mercury zinc sulfide (HgZn₂S₃) in P2₁
functional: HSE
theoretical widest band gap in the vicinity of the Fermi level: 1.862 eV
theoretical gap between the highest occupied and lowest unoccupied levels: 1.862 eV

yttrium palladium arsenide (Y₂PdAs₂) in P6₃mc
functional: rMS-RPBEl
average DOS within approximately ±0.2 eV of the Fermi level: 0.180 states/eV per atom

calcium yttrium palladium boride (CaYPd₈B₂) in P-31m, neutral Y-on-Pd antisite (13-fold site), 36-atom cell, μi = μi(pure element)
functional: GGA-PBEsol
defect formation energy: 0.98 eV

hafnium titanium germanide (HfTiGe) in I4/mmm, neutral interstitial B, 30-atom cell, μi = μi(pure element)
functional: MACE-MPA-0 (machine-learned potential)
defect formation energy: -0.28 eV

CaMg2Pt9 in R-3m, neutral Pt vacancy (12-fold site), 36-atom cell, from the pure elements
functional: HSE
remark: doubtful: it includes the strain energy of another functional's geometry
defect formation energy: 0.78 eV

titanium molybdenum silicide (TiMoSi₄) in C2/m
functional: GGA-PBEsol
cell volume per atom: 13.9 Å³/atom

Hf2TiS5Se in Cm, sheet, 2 layers
functional: r2SCAN+D3(BJ)
cleaving energy: 0.38 J/m^2

zirconium palladium phosphide (Zr₃Pd₄P₄) in Immm, neutral P interstitial, supercell size: 33 atoms
functional: r2SCAN+SOC
remark: doubtful: the cell, or its vacuum, may be too small for this result
average DOS within approximately ±0.4 eV of the Fermi level: 0.359 states/eV per atom

zirconium niobium telluride (Zr₃NbTe₈) in R-3m, Ta-on-Nb substitution, 1 in every 4 substituted
functional: r2SCAN+D3(BJ)
ΔE_sub: 0.24 eV

strontium zinc bismuth antimonide (SrZnBiSb) in C2/m, neutral Sb-on-Bi antisite, supercell size: 32 atoms
functional: HSE
theoretical gap between the highest occupied and lowest unoccupied levels: 0.000 eV

manganese iron boride (MnFeB₂) in Amm2, neutral Fe-on-Mn antisite, 24-atom cell, μi = μi(pure element)
functional: GGA-PBEsol
defect formation energy: 0.15 eV

Si2GeSn in R-3m
functional: GGA-PBEsol
average DOS within approximately ±0.4 eV of the Fermi level: 0.077 states/eV per atom

TlAsTe2 in R3m, (11-20) surface, 4.2 Å film
functional: BEEF-vdW
remark: doubtful: it includes the strain energy of another functional's geometry
surface energy σ: 0.14 J/m^2

MoWS₂Te₂ in P-6m2, Nb-on-Mo substitution, 1 in every 4 substituted
functional: r²SCAN
theoretical gap between the highest occupied and lowest unoccupied levels: 0.000 eV

CuO2F2 in C2/m, Sn substituting for Cu, 25% Sn
functional: sX-LDA
theoretical widest band gap in the vicinity of the Fermi level: 2.956 eV
theoretical gap between the highest occupied and lowest unoccupied levels: 2.956 eV
M_tot per cell: 9 Bohr magnetons
maximum atom-resolved spin moment: 0.909 Bohr magnetons

HfZrTaS6 in P312, neutral Hf interstitial, 27-atom cell
functional: GGA-PBEsol
average DOS within approximately ±0.4 eV of the Fermi level: 0.395 states/eV per atom

hafnium titanium platinum selenide (HfTiPt₂Se₈) in C2, atomically thin sheet, 2 ML
functional: rVV10
remark: doubtful: the cells may differ in a second way, such as a distortion that only some of them made, so their differences needn't come from the stated change
nearest-neighbor distance averaged over all atoms: 2.542 Å

Ge₂Bi₃SbTe₈ in Pm
functional: HSE
remark: doubtful: it includes the strain energy of another functional's geometry
GeBi₂Te₄–GeSb₂Te₄ mixing energy (R-3m endmembers as reference): 0.203 meV/atom

Fe-Co-Pd-Ni compound Fe₅Co₂Pd₂Ni in P4/mmm
functional: SevenNet-l3i5 (machine-learned potential)
incompressibility: 142 GPa

Sc3Ir2Co in Cmmm
functional: GGA-PBEsol
polycrystalline longitudinal elastic wave velocity vl: 5.092 km s⁻¹
polycrystalline shear wave velocity: 2.735 km s⁻¹
θD^el: 362.9 K

Hg₂Zn₄SeTe₅ in P3m1
functional: HSE
theoretical widest band gap in the vicinity of the Fermi level: 0.614 eV
theoretical gap between the highest occupied and lowest unoccupied levels: 0.614 eV

copper gallium aluminum oxide (Cu₄Ga₃AlO₈) in P2/m, Ag-on-Cu substitution (site 1 of 2), 1 in every 8 substituted
functional: HISS
theoretical widest band gap in the vicinity of the Fermi level: 3.536 eV
theoretical gap between the highest occupied and lowest unoccupied levels: 3.536 eV

barium rhodium germanide (BaRh₃Ge₂) in Imma
functional: optB88-vdW
average DOS within approximately ±0.4 eV of the Fermi level: 0.417 states/eV per atom

zirconium sulfide (ZrS₃) in P2₁/m, vanadium-on-Zr substitution, 1 in every 8 substituted
functional: vdW-DF2
theoretical widest band gap in the vicinity of the Fermi level: 0.739 eV
theoretical gap between the highest occupied and lowest unoccupied levels: 0.739 eV
experimental value: undoped ZrS3 (ZrSe3 type, P21/m): optical gap = 2.2 eV (optical absorption)